Simulation summary

compound; system; functional; remark; Bader atomic charge q(Co) in the electronic ground state [e]; QTAIM charge of Co in the presence of the core hole, including the hole's charge [e]; Co local magnetic moment (spin part, ground state) [μ_B]; on-site spin magnetic moment μs of Co (XPS final state, with core hole) [μ_B]
uncovered (0001) face of cobalt; "surface Co atom (bonded to 9 Co, and to Cl and Sn of the adsorbate; 0.1 Å above the adsorbate-free surface's top heavy atom) beside reacted SnCl4 (split into Sn (on Co) and 4 × Cl (on Co)), surface coverage 1.19 nm⁻²"; r²SCAN on r²SCAN+rVV10 geometries; other products may be lower; 0.07; -0.03; 1.81; 0.45